Calculated properties

Hf4Be2GeSiTe2 (space group Pmm2), element: Ge by r²SCAN+rVV10 → V_zz(Ge) -1.35 10²¹ V/m², germanium quadrupole asymmetry parameter 0.30, quadrupole coupling of ⁷³Ge 6.41 MHz, frequency of ⁷³Ge's highest NQR line 1.06 MHz